{"formula": "an O vacancy with added 2 H near the interface of Al2O3 on 4H-SiC(0001)", "case": "0.8 Å into the amorphous Al2O3 from interface 1, the Si face, (0001), of 4H-SiC against Al2O3", "xc": "HSE", "remark": "one site in one model; a lower structure may be missing; not checked against measurements", "binding energy (positive if bound) relative to 2 separate atoms of interstitial H 4.6 Å into the amorphous Al2O3 (Fermi level at the VBM of 4H-SiC) [eV]": 0.75}